When rhombohedral Co<sub>2</sub>FeRhSe<sub>6</sub> (#146) is calculated with r²SCAN, the number of electrons in occupied 3d states per Co atom is 7.8, the band center ε_3d − E<sub>F</sub> of occupied Co states is -1.90 eV, the number of electrons in occupied 3d states per Fe atom is 6.7, the band center ε_3d − E<sub>F</sub> of occupied Fe states is -2.31 eV, the number of electrons in occupied 4d states per Rh atom is 8.0 and the band center ε_4d − E<sub>F</sub> of occupied Rh states is -2.96 eV.